DFT results

Formula  Space group  Functional  Result
monoclinic FeNb3Se10  Pm  r2SCAN+rVV10  iron 3d density of states at the Fermi energy per eV per iron atom 0.56; niobium 4d density of states at the Fermi energy per eV per niobium atom 0.47; selenium 4p density of states at the Fermi energy per eV per selenium atom 0.19
ErNi10Si2  P4/nmm  r²SCAN  erbium 5d density of states at the Fermi energy per eV per erbium atom 0.21; nickel 3d density of states at the Fermi energy per eV per nickel atom 0.83; silicon 3p density of states at the Fermi energy per eV per silicon atom 0.23
orthorhombic Ca5CuAu2  Pbam  r²SCAN  calcium 3d density of states at the Fermi energy per eV per calcium atom 0.43; copper 3d density of states at the Fermi energy per eV per copper atom 0.026; gold 5d density of states at the Fermi energy per eV per gold atom 0.030
monoclinic Mg3In4Bi  C2/m  r²SCAN  indium 5s density of states at the Fermi energy per eV per indium atom 0.15; indium 5p density of states at the Fermi energy per eV per indium atom 0.40; bismuth 6s density of states at the Fermi energy per eV per bismuth atom 0.030; bismuth 6p density of states at the Fermi energy per eV per bismuth atom 0.50
FePt2Ag  R-3m  r²SCAN  iron 3d density of states at the Fermi energy per eV per iron atom 0.74; platinum 5d density of states at the Fermi energy per eV per platinum atom 0.47; silver 4d density of states at the Fermi energy per eV per silver atom 0.039
tetragonal LaFe4Sn6  I-42m  r²SCAN  lanthanum 5d density of states at the Fermi energy per eV per lanthanum atom 0.37; lanthanum 4f density of states at the Fermi energy per eV per lanthanum atom 0.11; iron 3d density of states at the Fermi energy per eV per iron atom 0.46; tin 5s density of states at the Fermi energy per eV per tin atom 0.046; tin 5p density of states at the Fermi energy per eV per tin atom 0.26
Nb6MnAl2  P-62m  r²SCAN  niobium 4d density of states at the Fermi energy per eV per niobium atom 0.78; manganese 3d density of states at the Fermi energy per eV per manganese atom 0.85; aluminum 3p density of states at the Fermi energy per eV per aluminum atom 0.24
La2FeSi2  C2/m  r²SCAN  lanthanum 5d density of states at the Fermi energy per eV per lanthanum atom 0.53; lanthanum 4f density of states at the Fermi energy per eV per lanthanum atom 0.065; iron 3d density of states at the Fermi energy per eV per iron atom 0.91; silicon 3p density of states at the Fermi energy per eV per silicon atom 0.14